At the DFT-LDA level, SnGe6Pb [P3m1, No. 156] (+2.25% biaxial strain parallel to (0001)) shows a cell volume per atom of 26 Å³/atom.

At the PBE+D3(BJ) level, PbZnO2 [P4/nmm, No. 129] (+2% biaxial strain parallel to (001)) (remark: without LO-TO splitting) shows a top zone-centre optical mode of 464 1/cm.